Compound & Functional & Remark & Result \\
\hline
TiAl (110) on top of CaZn$_{2}$As$_{2}$ (10-11) & r2SCAN+rVV10 & this method failed a lab check: work of separation & work of separation 1.43 J/m² \\
ZrSi (111) with an Ag (111) overlayer & r2SCAN+rVV10 & - & work of separation 2.28 J/m²; work of adhesion (at most twice the metal's surface energy) 2.28 J/m²; contact angle 33 degrees; spacing 1.46 Å \\
P63/mmc ScTe(10-10) on I222 Ag2BaSnSe4(010) & r2SCAN+rVV10 & this method failed a lab check: work of separation & work of separation 0.41 J/m² \\
Ca$_{2}$AsI (10-14) on top of GaSb (110) & r2SCAN+rVV10 & - & work of separation 0.58 J/m²; shortest distance across 2.55 Å; interface dipole -1.14 eV \\